{"formula": "m-HfO₂", "case": "F–vacancy defect pair (F_O–V_O), on the O site with 4 Hf neighbours at a mean 2.20 Å and the O site with 3 Hf neighbours at a mean 2.08 Å, net spin 0 μB at charge +1 and 1 μB at charge 0", "xc": "HISS", "remark": "such values missed their lab check", "vertical photoionisation energy for electron release from charge state 0 [eV]": 1.79}